[HSE06] YCuOSe (space group #129), (100) surface plane, film thickness 5.8 Å: surface energy = 0.99 J m⁻²
[HSE12s+SOC] niobium mononitride (space group #189), tantalum at the niobium position (Ta_Nb) (3-fold site), 1 of 18 replaced: mean density of states in a window of roughly ±0.4 eV centred on E_F = 0.104 states/eV per atom
[PBEsol] Mn2Ge (space group I4/mmm): magnetic moment = 1.26 Bohr magnetons per atom
[r²SCAN+SOC] RhCu3 (space group #139), (100) surface plane, film thickness 7.3 Å: electron work function = 4.72 eV
[HSE06] rubidium tin trichloride (space group #148), neutral rubidium vacancy (V_Rb), supercell size: 30 atoms, reference: pure elements (remark: doubtful: it includes the strain energy of another functional's geometry): ΔE_f = 4.52 eV
[HISS] Sc2AgGa (space group Fm-3m), Pt substituting for Ga, 1 in 8: mean density of states in a window of roughly ±0.4 eV centred on E_F = 0.403 states/eV per atom
[SOGGA] silver gallium telluride (space group #14), (010) surface plane, film thickness 8.2 Å: electron affinity (EA) = 3.89 eV
[rVV10] BSeS (space group #2): orientationally averaged effective hole mass (harmonic average) = 0.732 mₑ